monoclinic ordered K0.75Na0.25AgNO3F (Pm, no. 6)
functional: r2SCAN
calculated density: 3.69 g/cm³
energy above the lowest-energy combination of other phases: 43 meV/atom
E_coh: 3.60 eV atom⁻¹

triclinic CuInSn2SiN4 (P1, no. 1)
functional: r2SCAN+rVV10
calculated density: 4.77 g/cm³
energy above the lowest-energy combination of other phases: 165 meV/atom
E_coh: 4.42 eV atom⁻¹
Fermi-level density of states: 0.17 per eV per atom